DFT results

Compound  System  Theory  Remark  Result
V_Al defect in the interface region of Al$_2$O$_3$ on Al$_{0.25}$Ga$_{0.75}$N(0001)  Al$_{0.25}$Ga$_{0.75}$N (000$\bar{1}$) N-face against Al$_2$O$_3$, interface 2, 4.1 Å into Al$_{0.25}$Ga$_{0.75}$N, site bonded to 4 N  TASK  one site in one model; a metastable level in HSE06; the defect moves or rebonds away from this site; the same calculation in HSE06 missed its lab check  (+3/+2) charge transition level above the VBM of Al$_{0.25}$Ga$_{0.75}$N 0.53 eV
an N dangling bond (backed by three Ga) with added F near the interface of SiO2 on the polar faces of Al0.25Ga0.75N  1.1 Å into the Al0.25Ga0.75N from interface 2, the N face, (000-1), of Al0.25Ga0.75N against SiO2  r²SCAN  one site in one model; a metastable level in HSE06; a lower structure may be missing; the carrier is trapped on other atoms nearby; the same calculation in HSE06 missed its lab check  (+1/0) charge transition level above the VBM of Al$_{0.25}$Ga$_{0.75}$N 0.25 eV
an N dangling bond (backed by two Si and one Al) with Se in place of the N near the interface of Si3N4 on the polar faces of Al0.25Ga0.75N  1.1 Å into the amorphous Si3N4 from interface 1, the metal face, (0001), of Al0.25Ga0.75N against Si3N4  TASK  one site in one model; one charge is only metastable; the glass itself may hold the carrier; the carrier is trapped on other atoms nearby; the same calculation in HSE06 missed its lab check  (+1/0) charge transition level above the VBM of Al$_{0.25}$Ga$_{0.75}$N 0.44 eV